Simulation summary

formula  symmetry  theory  volume [Å³/atom]
ordered Ga₀.₂₅Al₀.₇₅Sb  #25  DFT-LDA  28
scandium tantalate  #65  r2SCAN meta-GGA  12